First-principles data

With PBEsol, we obtain for WP2 in Pa-3 an electronic density of states near the Fermi level (within about 0.4 eV) of 1.244 states/eV per atom and an E − E(C2/m) of 830.7 meV/atom.
With PBE, we obtain for HfWC2 in P3m1 an electronic density of states near the Fermi level (within about 0.4 eV) of 0.336 states/eV per atom.
Calculations on ordered W0.5Mo0.5N in R3 ((11-20)-plane biaxial strain: +2.4%) with PBEsol yield an electronic density of states near the Fermi level (within about 0.4 eV) of 0.486 states/eV per atom and a direction-averaged in-plane stress σ_ip (positive for tension) of 17.66 GPa.
With PBEsol, we obtain for Li3V3S5Se in Cm (+1.5% biaxial strain in (001), no Poisson relaxation) an electronic density of states near the Fermi level (within about 0.4 eV) of 0.519 states/eV per atom, a strain-induced change in total energy of 3.764 meV/atom and a direction-averaged in-plane stress σ_ip (positive for tension) of 2.770 GPa.
Calculations on NbTi3O8 in Immm (-1.5% biaxial strain in the (001) plane) with PBEsol (remark: doubtful: the average over energy may be far from the value at the Fermi level itself, and can even change the other way) yield an electronic density of states near the Fermi level (within about 0.4 eV) of 0.341 states/eV per atom.
With PBEsol, we obtain for InAu3O2 in Pmma (under uniaxial strain of +0.75% in the [001] direction) an electronic density of states near the Fermi level (within about 0.4 eV) of 0.208 states/eV per atom, a strain-induced change in total energy of 0.017 meV/atom and a σ (uniaxial, tension positive) of 0.114 GPa.
With LAK, we obtain for ordered Hf0.5Ti0.5O in P321 an electronic density of states near the Fermi level (within about 0.4 eV) of 0.078 states/eV per atom.
With AM05, we obtain for NbWHf2Ge8 in Pmmm (on the lattice of NbWMo2Ge8) an electronic density of states near the Fermi level (within about 0.4 eV) of 0.385 states/eV per atom.